First-principles data

1. Co1 Ge7 Pd2 Sb1 (P1): HSE computed band gap 0.00 eV
2. Cs4 Cu1 K1 O2 S1 (P4/mmm): HSE computed band gap 2.18 eV
3. Cr1 N4 Ti4 (I4/m): DFT-LDA computed band gap 0.00 eV
4. As1 Be1 Cs4 P1 (R3m): HSE computed band gap 1.56 eV
5. Al1 In4 N5(010) (Cm), d_slab = 6.9 Å: HISS computed band gap 2.07 eV
6. Ga1 P1 Sb1 Sr2(010) (P2_1/m), d_slab = 4.4 Å: HSE12 computed band gap 0.27 eV
7. Si10 V1 W4 (Fmmm): HSE computed band gap 0.00 eV
8. Co1 Nb1 P1(010) (Pnma), d_slab = 7.1 Å: HISS (remark: doubtful: the gap is so narrow that the bands may be crossed or inverted) computed band gap 0.05 eV
9. Nb1 Ni2 Si2 Ta1 (Pmn2_1): GGA-PBEsol computed band gap 0.00 eV
10. Pt1 Se4 Y5(100) (I4/mmm), d_slab = 4.0 Å: HSE computed band gap 0.00 eV
11. Au2 Ba8 P2 S2 Se1 Te1 (Pm): mBJ computed band gap 1.17 eV
12. Cu2MgSnSTe3 (Cm): B1WC computed band gap 1.08 eV